ωB97M-V/SMD//B3LYP-D4 predicts that the aqueous cleavage of the Si-H bond of Si-H on the dimer of a nine-atom cage cut from Si(100) and capped with H (a cluster model of silicon) by HF (3 more waters included explicitly, 1 mol dm⁻³ etchant, proceeds directly with no adduct) (remark: this method missed its lab check) has an electronic energy of the reactant complex relative to the separated reactants of -20.9 kJ/mol, an electronic energy of the transition state relative to the separated reactants (Si-F forms, Si-H breaks and 3 H transfers) of 83.1 kJ/mol and an electronic energy of the product complex relative to the separated reactants of -46.0 kJ/mol. rev-vdW-DF2//r2SCAN+rVV10 predicts that the reaction O-H* + Ti(NMe2)4 → O-Ti(NMe2)3* + HNMe2 (Ti(NMe2)4 = tetrakis(dimethylamido)titanium) at a full inhibitor layer of bis(dimethylamino)dimethylsilane (bound by SiMe2(NMe2)2 + H* → SiC4H12N* + C2H7N; 2.1 per nm²), less one molecule per cell, on a-SiO2 (4.1 OH/nm²) (1.45 nm² surface unit cell) (remark: not checked against measurements; one patch of a glass that a learned potential made; the reference layer relaxed to a lower form; the slab has a lower form) has a transition-state energy (relative to the separated reactants) of -0.56 eV, an activation barrier (from the adsorbed state) of 0.09 eV, a shift of the transition-state energy by the inhibitor (inhibited less uninhibited surface, each at its best site) of 0.64 eV, a reaction energy (from the separated reactants to the adsorbed products) of -1.26 eV and a reaction energy (from the separated reactants to the separated products) of -1.07 eV. rev-vdW-DF2 gives the reaction Co(iPr-dad)2* → Co(CH3CH(CH3)NCHCNCH(CH3)CH3)(iPr-dad)* + H* on Co/Si-terminated CoSi(100) (iPr-dad: 1,4-diisopropyl-1,4-diazabutadiene) (remark: this method missed its lab check; an adsorbed state has a lower form, perhaps behind a barrier) an activation barrier from the adsorbed reactant of 0.82 eV. r2SCAN+rVV10 predicts that initially bare (10-10)-oriented AlN after a surface uptake of 3.2 × 10¹⁴ HCl/cm² (surface unit cell of 0.93 nm²) has a highest occupied level of the slab's upper half (relative to vacuum) of -7.06 eV and a lowest unoccupied level of the slab's upper half (relative to vacuum) of -3.36 eV. optB88-vdW//rev-vdW-DF2 gives the elementary step Al(CH3CH(CH2)CH3)2* + Ti(CH3)Cl3* → Al(CH3CH(CH2)CH3)2Cl* + Ti(CH3)Cl2* on γ-TiAl(110) with Al termination (remark: this method puts whole depositions too far uphill) a reaction energy (each species adsorbed separately) of 0.31 eV. HSE06//r2SCAN+rVV10 gives the removal of one surface atom as AlF3(g) on fluorinated α-Al2O3 (0001) surface with 15.3 bridging F/nm², after uptake of 0.7 HF/nm² (surface unit cell of 1.37 nm²) (remark: not checked against measurements; an upper bound) a removal energy (at the easiest site found, with any ligands taken from the surface) of 2.98 eV. HSE06 (partly with r2SCAN force constants) + T-matrix and Boltzmann transport gives the point defect Ru_{C} in beta-SiC (1 × 10²⁰ neutral defects per cubic centimeter) (remark: the same calculation in r2SCAN missed its lab check; from a small supercell, whose images affect the defect strongly) a mean phonon-defect scattering rate from the mass change alone (2 THz) of 0.83 ns⁻¹, a mean phonon-defect scattering rate from the mass change alone (3 THz) of 6.2 ns⁻¹, a mean phonon-defect scattering rate from the mass change alone (4 THz) of 39 ns⁻¹, a mean phonon-defect scattering rate from the mass change alone (6 THz) of 350 ns⁻¹, a mean phonon-defect scattering rate from the mass change alone (8 THz) of 92 ns⁻¹ and a mean phonon-defect scattering rate from the mass change alone (12 THz) of 68 ns⁻¹. HSE06-D3(BJ)//r2SCAN+rVV10 with a CCSD(T) cluster correction predicts that the etch step (*Si)(*SiH)2SiH + HCl(g) → (*Si)(*SiH)SiHCl + *SiH2 (HCl breaking the Si-Si chain bond) on (110) surface of silicon with every outermost atom terminated by a single hydrogen atom (1.25 nm² supercell) (remark: r2SCAN+rVV10 missed its lab check on barriers) has an activation barrier (from the adsorbed state) of 2.09 eV, a transition-state energy (relative to the separated reactants) of 1.96 eV, a reverse barrier of 1.83 eV and an overall barrier (largest rise from any state to a later one) of 2.09 eV. PBE0-D3(BJ) gives the gas-phase reaction Ni(CH2CHCH2)2 → Ni + CH2CHCH2CH2CHCH2 (remark: not checked against measurements; a ground state's spin is unsure) a reaction enthalpy at 298 K of 266.0 kJ/mol and a reaction entropy at 298 K and 1 bar of 166 J/(mol K). r2SCAN with semicore states predicts that an In atom (bonded to 6 O at 2.13 to 2.26 Å) in amorphous In2O3 (defect-free, quenched sample 4) (remark: such values missed their lab check, which had only other elements; a learned potential made the glass) has a quadrupole coupling C_Q of ¹¹⁵In of 123 MHz. r2SCAN+rVV10 gives the reaction Si-N + NH3 → Si-NH2 + H-N of one molecule with one Si-N bond in non-crystalline SiCN hydrogenated to 39 at.% H (cell formula Si36N22C28H54) (for a single Si–N bond of 1.72 Å chosen as representative, the attacked Si having 3 N and 1 C nearest neighbours and the leaving N having 1 H and 2 Si, at 118° and 128° to the bond) (remark: the glass is a bond-switching model; other bonds change too; the highest of 2 saddles; rough, as the saddle's unstable mode wasn't resolved) a zero-point correction to the transition-state energy (relative to the free gas and the empty glass) of 0.10 eV. LC-ωPBE-D3(BJ)/SMD//B3LYP-D4 predicts that the aqueous oxidation of the Si-Si bond of Si(OSiH3)3-SiH3 (a cluster model of silicon under its native oxide) by HO2⁻ (reactants plus 3 explicit H2O, etchant conc. 1 M, multistep oxidative route) (remark: this method missed its lab check) has a Gibbs energy of the reactant complex relative to the separated reactants (25 °C) of 30.6 kJ/mol, a Gibbs energy of the intermediate relative to the separated reactants (adduct, 25 °C) of 10.5 kJ/mol, a Gibbs energy of the second transition state relative to the separated reactants (Si-O forms, Si-Si breaks, O-O breaks and H transfer, 25 °C) of 54.1 kJ/mol and a Gibbs energy of the product complex relative to the separated reactants (25 °C) of -540.7 kJ/mol. PBE0-D3(BJ) gives the gas-phase reaction Zn(OEt)2 + HF → ZnF(OEt) + EtOH (remark: not checked against measurements) a reaction enthalpy at 298 K of -31.2 kJ/mol and a reaction entropy at 298 K and 1 bar of 31 J/(mol K). r2SCAN+rVV10 predicts that a surface Ru atom (bonded to 6 Al and 4 Ru, and to Ge and Cl of the adsorbate; 0.2 Å above the adsorbate-free surface's top heavy atom) beside reacted GeCl4 (split into ClGe (on Ru) and 3 × Cl (on Al and Ru)) on pristine RuAl(110) (adsorbate coverage of 1.00 per nm²) (remark: other products may be lower) has a shortest bond length Ru-Al of 2.55 Å, a longest bond length Ru-Al of 2.73 Å, a shortest bond length Ru-Ru of 2.91 Å, a longest bond length Ru-Ru of 3.13 Å, a bond length Ru-Ge (to the adsorbate) of 2.42 Å and a bond length Ru-Cl (to the adsorbate) of 2.47 Å. r2SCAN ΔSCF on r2SCAN+rVV10 geometries gives an F atom (bonded to C, and to Hf of the surface; one of 2 alike) of intact adsorbed octafluorocyclobutane on clean (-111) face of HfO2 in the monoclinic phase (adsorbate coverage of 0.76 per nm²) (remark: not checked against measurements) a core-level F 1s binding-energy shift (relative to F bonded to C in gaseous C4F8) of -0.50 eV, an initial-state part of the F 1s shift (relative to F bonded to C in gaseous C4F8) of 0.93 eV and a final-state (screening) part of the F 1s shift (relative to F bonded to C in gaseous C4F8) of -1.43 eV. CCSD(T)//ωB97X-D3(BJ) gives the gas-phase dissociative ionization e⁻ + RuHCl2 → RuHCl + Cl⁺ + 2 e⁻ (remark: not checked against measurements; a ground state's spin is unsure) a thermochemical threshold energy at 0 K of 16.72 eV. CCSD(T)//PBE0-D3(BJ) gives the gas-phase reaction Mo(OMe)4 → Mo(OMe)3 + OMe (remark: not checked against measurements; a ground state's spin is unsure) a bond dissociation enthalpy at 298 K of 319.2 kJ/mol. LC-ωPBE-D3(BJ)/SMD//B3LYP-D4 gives the aqueous cleavage of the Si-N bond of Si(OSi(OH)3)(OH)2-NHSiH3 (a cluster model of nitride with silica on it) by HF (3 further explicit waters, etchant at 1 mol/L, associative path) (remark: this method missed its lab check; the change with temperature is unreliable; ωB97M-V's Si-N barriers are far below those from measured etch rates) a log10 of the Eyring rate per bond in s⁻¹ (80 °C, 1 mol/L of etchant) of 5.3. r2SCAN with half a core hole predicts that an O atom (neighbours Ga at 1.80 Å (which has 4 O), Zn at 1.90 Å (4 O), Zn at 1.95 Å (4 O)) in a-InGaZnO4 (quenched sample no. 2, free of defects, convolved with a 1 eV broadening function, energies calibrated on the observed peak of ZnO) (remark: not checked against measurements; a learned potential made the glass) has a peak cross-section of the O K-edge absorption (the only peak) of 1.24 Mb. B3LYP-D4/C-PCM predicts that the first transition state in the aqueous cleavage of the Si-O bond of Si(OH)3-OCH3 (a cluster model of deposited SiO2) by acid hydrolysis with H3O⁺ (3 further explicit waters, etchant at 1 mol/L, associative path; at this point: Si-O forms and H transfer) has a Si-O distance (bond to the leaving group) of 1.755 Å, a magnitude of the imaginary frequency of 435 cm-1, a Si-O distance (forming bond) of 2.083 Å and an angle between the forming bond and the bond to the leaving group of 177 degrees. r2SCAN-D4//PBE0-D3(BJ) gives the gas-phase reaction SnMe3Ph → SnMe3 + Ph (remark: not checked against measurements) a bond dissociation enthalpy at 298 K of 300.8 kJ/mol. r2SCAN+rVV10//rev-vdW-DF2 gives SiF* + * → F* + Si* on Ir(211), with * a surface site (remark: not checked against measurements) a reaction energy (each species adsorbed separately) of 1.29 eV. scalar-relativistic Hartree-Fock gives a free pair of neutral niobium and xenon atoms (ΔE = E_pair − ΣE_atom, lowest electronic state identified) (remark: not checked against measurements) an interaction energy (1.4 Å apart) of 66.81 eV, an interaction energy (1.5 Å apart) of 47.05 eV, an interaction energy (1.6 Å apart) of 33.26 eV, an interaction energy (1.8 Å apart) of 16.76 eV, an interaction energy (2 Å apart) of 8.451 eV and an interaction energy (2.2 Å apart) of 4.240 eV. transition-state theory on r2SCAN+rVV10 gives the reaction HfCp(NMe2)3 → Hf(C5H5)(NMe2)2* + NMe2* (HfCp(NMe2)3 = (cyclopentadienyl)tris(dimethylamido)hafnium) at a full inhibitor layer of butanethiol (bound by BuSH → C4H9S* + ½ H2; 5.7 per nm²), less one molecule per cell, on bare Ru(0001) slab (1.57 nm² supercell, gas pressure 10 Pa) (remark: not checked against measurements; from a constrained structure, not a true saddle; the final products' energy is unknown; with estimated vibrations) a log10 of the net rate per site in s⁻¹, ignoring competing reactions (150 °C) of -61.1, a log10 of the net rate per site in s⁻¹, ignoring competing reactions (250 °C) of -50.7 and a log10 of the net rate per site in s⁻¹, ignoring competing reactions (350 °C) of -43.7.